| formula | symmetry | system | functional | remark | ²⁹Si principal hyperfine coupling constant (smallest in magnitude) [MHz] | ²⁹Si hyperfine parameter A$_2$ (principal values ordered by magnitude) [MHz] | largest-magnitude principal value of the ²⁹Si hyperfine tensor [MHz] |
|---|---|---|---|---|---|---|---|
| diamond cubic silicon | #227 | nearest-neighbor Ge$_{\mathrm{Si}}$–H$_{\mathrm{i}}$ pair, charge 0, spin 1/2, about C3v symmetry, nucleus: Si with 4 Si at 2.34 to 2.36 Å, 8.15 Å from the atom with the most spin, mean of 3 alike | HSE06 | this charge is never the stable one; probably depends on the cell's size; the isotropic part lacks core polarization | -22.8 | -23.3 | -25.2 |